Calculated properties

optB88-vdW gives Al₂Ga₂SbAs₃ (Cmm2, No. 35) (remark: doubtful: it includes the strain energy of another functional's geometry) a mixing energy relative to Al₄SbAs₃ and Ga₄SbAs₃ in the P4̄3m structure of 3.674 meV/atom.